Relaxed structures from a DFT study of the etch step *GaF3 + *O + HF(g) + H2O(g) → *GaF3-F + *O-H + H2O(g) (HF splitting its H-F bond over GaF3 and O, with H2O as the proton's relay) on fluorinated β-Ga2O3(010), with 2.9 terminal F and 8.7 bridging F per nm²

They can include metastable forms, forms that only their symmetry keeps from distorting, and reference structures, such as a clean host or a free molecule. Many lattices were held, and may come from another functional. Learned potentials proposed many of the starting structures, and made any amorphous part.

A slab (33 F, 48 Ga, 1 H and 56 O atoms), relaxed in r2SCAN+rVV10 with the first 48 atoms held:
138
Lattice="11.595 0 0 -2.9132 11.8541 0 0 0 27.5" pbc="T T F"
F 0.421 1.846 6.002
F 6.207 1.847 6.006
F 2.45 10.017 6.001
F 8.243 10.016 6
F 1.438 5.93 6.186
F 7.235 5.929 6.186
F 4.337 5.929 6.371
F 10.134 5.93 6.371
Ga 0.072 5.023 7.224
Ga 5.868 5.022 7.224
Ga 2.802 6.839 7.224
Ga 8.6 6.838 7.224
F 1.545 0.019 7.572
F 7.342 0.02 7.572
Ga 1.18 1.976 7.566
Ga 6.975 1.976 7.567
O 1.456 3.825 7.609
F 4.438 3.794 7.647
O 7.253 3.825 7.608
F 10.237 3.793 7.646
O 1.418 8.035 7.608
O 7.216 8.034 7.609
F -1.565 8.067 7.646
F 4.232 8.066 7.645
Ga 1.692 9.885 7.566
Ga 7.489 9.884 7.566
F 1.327 11.842 7.574
F 7.126 11.844 7.573
O 0.003 5.939 8.832
O 2.871 5.923 8.832
O 5.801 5.938 8.832
O 8.669 5.922 8.832
O 2.711 2.022 8.922
O 8.508 2.022 8.923
Ga 2.882 4.02 8.894
Ga 8.68 4.019 8.893
Ga -0.009 7.841 8.893
Ga 5.79 7.84 8.894
O 0.161 9.838 8.921
O 5.959 9.839 8.92
Ga 4.268 1.071 9.055
Ga 10.066 1.071 9.054
O 0.104 1.823 9.086
O 5.9 1.823 9.087
O 2.77 10.037 9.085
O 8.567 10.038 9.085
Ga -1.396 10.79 9.053
Ga 4.402 10.79 9.053
Ga -0.037 4.842 10.323
Ga 5.76 4.841 10.329
Ga 2.91 7.018 10.32
Ga 8.721 7.013 10.325
O 4.152 3.952 10.399
O 9.953 3.959 10.379
O -1.28 7.917 10.378
O 4.52 7.895 10.381
O 1.546 3.844 10.481
O 7.334 3.841 10.47
O 1.342 8.031 10.474
O 7.132 7.996 10.469
O 4.26 0.091 10.632
O 10.064 0.05 10.586
Ga 1.345 1.863 10.557
Ga 7.125 1.85 10.571
Ga 1.528 10.027 10.576
Ga 7.328 9.992 10.564
O -1.391 11.812 10.586
O 4.41 11.793 10.595
O 0.068 5.897 11.844
Ga 2.981 4.081 11.924
Ga 8.769 4.069 11.901
O 5.826 5.828 11.9
O 2.825 5.997 11.872
O 8.598 5.982 11.859
Ga -0.101 7.816 11.905
Ga 5.713 7.759 11.897
O 8.582 2.075 11.985
O 0.09 9.81 12.002
O 5.904 9.767 11.986
Ga 10.144 1.062 12.134
O 0.14 1.981 12.056
O 5.965 1.965 12.099
O 2.782 2.083 12.066
O 2.687 9.938 12.107
O 8.515 9.87 12.076
Ga -1.494 10.788 12.131
Ga 4.326 10.762 12.141
Ga 4.368 1.067 12.234
O 10.016 4.127 13.376
Ga 5.828 4.794 13.433
Ga 0.026 4.925 13.395
Ga 8.62 6.966 13.414
Ga 2.826 7.092 13.355
O -1.344 7.724 13.379
O 4.476 7.795 13.355
Ga 1.373 1.919 13.526
O 1.576 3.948 13.509
O 7.428 3.907 13.531
O 4.161 4.08 13.502
O 7.062 7.917 13.529
O 1.241 7.974 13.506
O 1.455 0.02 13.623
Ga 7.276 1.884 13.571
Ga 7.248 9.927 13.562
Ga 1.44 9.995 13.621
O 4.395 11.831 13.639
O 7.242 11.838 13.629
O 4.343 0.063 13.81
F 5.789 2.139 14.773
F -0.094 2.161 14.823
F 3.014 9.67 14.782
F 8.793 9.697 14.815
O 8.701 2.097 14.852
Ga 8.953 3.947 14.913
Ga 2.936 4.122 14.926
F 5.864 5.906 14.906
F 8.568 5.902 14.915
F 0.145 5.964 14.91
F 2.866 6.07 14.878
Ga -0.278 7.902 14.911
Ga 5.543 7.871 14.896
O 0.017 9.74 14.875
O 5.87 9.713 14.884
O 2.734 2.144 14.965
Ga -1.388 10.93 15.234
Ga 10.076 0.897 15.255
Ga 4.5 10.897 15.255
Ga 4.457 0.902 15.52
H 2.36 2.036 15.862
F 11.584 0.01 16.091
F 3.107 11.717 16.184
F 5.869 11.83 16.302
F -0.168 11.852 16.293
F -1.121 7.762 16.441
F 9.76 4.089 16.461
F 4.775 7.743 16.466
F 2.595 4.199 16.631
F 4.404 1.854 16.992
